DFT results

| Compound | Space group | Case | Method | Remark | Result |
|---|---|---|---|---|---|
| antifluorite Be2C | - | hydrogen interstitial | the study of a defect in HSE06 (with r2SCAN's lattice and size correction) | - | HSE06 donor ionization energy 0.44 eV; HSE06 defect acceptor level above the VBM 1.48 eV; HSE06 ionization energy of the deepest defect level, measured from the nearer band edge 0.44 eV; formation energy of interstitial H⁺ at the valence band maximum (HSE06, relative to H2 gas) 2.18 eV |
| AlSi3C3N | P3m1 | B on C's site | the study of a defect in HSE06 (with r2SCAN's lattice and size correction) | - | HSE06 donor ionization energy 3.40 eV; HSE06 defect acceptor level above the VBM 0.77 eV; HSE06 ionization energy of the deepest defect level, measured from the nearer band edge 0.77 eV |
| ThTi2O6 | P-31m | oxygen-site vacancy | the study of a defect in HSE06 (with r2SCAN's lattice and size correction) | - | HSE06 donor ionization energy 0.85 eV; HSE06 ionization energy of the deepest defect level, measured from the nearer band edge 0.85 eV |
| ZnBeTe2 | I-42d | hydrogen interstitial | the study of a defect in HSE06 (with r2SCAN+rVV10's lattice and size correction) | - | HSE06 donor ionization energy 1.76 eV; HSE06 defect acceptor level above the VBM 1.00 eV; HSE06 ionization energy of the deepest defect level, measured from the nearer band edge 1.00 eV; formation energy of interstitial H⁺ at the valence band maximum (HSE06, relative to H2 gas) 1.33 eV |
| ordered Mg0.5Hg0.5S | I-42d | sulfur-site vacancy | the study of a defect in HSE06 (with r2SCAN+rVV10's lattice and size correction) | - | HSE06 donor ionization energy 1.00 eV; HSE06-calculated depth of the deepest anion vacancy defect level, measured from the nearer of the VBM and CBM 1.00 eV |
| Cs2TiI6 | Fm-3m | interstitial H | the study of a defect in HSE06 (with r2SCAN's lattice and size correction) | - | HSE06 donor ionization energy 1.07 eV; HSE06 ionization energy of the deepest defect level, measured from the nearer band edge 0.83 eV; formation energy of interstitial H⁺ at the valence band maximum (HSE06, relative to H2 gas) 0.42 eV |
| Ba3Ge2Te6 | R-3c | hydrogen interstitial | the study of a defect in HSE06 (with r2SCAN's lattice and size correction) | - | HSE06 donor ionization energy 0.86 eV; HSE06 defect acceptor level above the VBM 1.10 eV; HSE06 ionization energy of the deepest defect level, measured from the nearer band edge 0.86 eV; formation energy of interstitial H⁺ at the valence band maximum (HSE06, relative to H2 gas) 0.68 eV |
| alpha-La2S3 | - | sulfur-site vacancy | a hydrogen-like model (on r2SCAN's band mass) | a hydrogen-like estimate | HSE06 donor ionization energy 0.02 eV; HSE06-calculated depth of the deepest anion vacancy defect level, measured from the nearer of the VBM and CBM 0.07 eV |
| LiAlGe2N4 | Pc | nitrogen-site vacancy | the study of a defect in HSE06 (with r2SCAN's lattice and size correction) | - | HSE06 donor ionization energy 1.72 eV; HSE06 defect acceptor level above the VBM 3.31 eV; HSE06-calculated depth of the deepest anion vacancy defect level, measured from the nearer of the VBM and CBM 1.72 eV |
| KNi2AlO6 | R-3 | cobalt replacing nickel | the study of a defect in HSE06 (with r2SCAN's lattice and size correction) | - | HSE06 donor ionization energy 3.13 eV; HSE06 defect acceptor level above the VBM 2.25 eV; HSE06 ionization energy of the deepest defect level, measured from the nearer band edge 1.10 eV |
| chalcopyrite ZnSiAs2 | - | hydrogen interstitial | the study of a defect in HSE06 (with r2SCAN's lattice and size correction) | - | HSE06 donor ionization energy 0.88 eV; HSE06 defect acceptor level above the VBM 0.91 eV; HSE06 ionization energy of the deepest defect level, measured from the nearer band edge 0.88 eV; formation energy of interstitial H⁺ at the valence band maximum (HSE06, relative to H2 gas) 1.11 eV |
| LiAlO2 | I-42d | Mg on Li's site | the study of a defect in HSE06 (with r2SCAN's lattice and size correction) | - | HSE06 donor ionization energy 0.13 eV; HSE06 ionization energy of the deepest defect level, measured from the nearer band edge 0.13 eV |
| Cu2HfI6 | P-3 | iodine-site vacancy | the study of a defect in HSE06 (in r2SCAN+rVV10's lattice) | - | HSE06 donor ionization energy 0.40 eV; HSE06 defect acceptor level above the VBM 2.10 eV; HSE06 ionization energy of the deepest defect level, measured from the nearer band edge 0.40 eV |
| zircon-type ScVO4 | I41/amd | Mg on Sc's site | the study of a defect in HSE06 (with r2SCAN's lattice and size correction) | - | HSE06 donor ionization energy 3.17 eV; HSE06 defect acceptor level above the VBM 1.07 eV; HSE06 ionization energy of the deepest defect level, measured from the nearer band edge 1.07 eV |
| CuHgI3 | C222_1 | hydrogen interstitial | the study of a defect in HSE06 (in r2SCAN+rVV10's lattice) | - | HSE06 donor ionization energy 0.75 eV; HSE06 ionization energy of the deepest defect level, measured from the nearer band edge 0.75 eV |
| Sr2Ag2SeSF2 | P4mm | oxygen replacing fluorine | the study of a defect in HSE06 (with r2SCAN's lattice and size correction) | - | HSE06 donor ionization energy 1.86 eV; HSE06 defect acceptor level above the VBM 0.29 eV; HSE06 ionization energy of the deepest defect level, measured from the nearer band edge 0.29 eV |
| CuScS2 | P3m1 | hydrogen interstitial | the study of a defect in HSE06 (with r2SCAN's lattice and size correction) | - | HSE06 donor ionization energy 0.78 eV; HSE06 defect acceptor level above the VBM 1.17 eV; HSE06 ionization energy of the deepest defect level, measured from the nearer band edge 0.78 eV; formation energy of interstitial H⁺ at the valence band maximum (HSE06, relative to H2 gas) 1.02 eV |
| MgGa2GeO6 | R3 | fluorine replacing oxygen | a hydrogen-like model (on r2SCAN's band mass) | a hydrogen-like estimate | HSE06 donor ionization energy 0.03 eV; HSE06 ionization energy of the deepest defect level, measured from the nearer band edge 0.03 eV |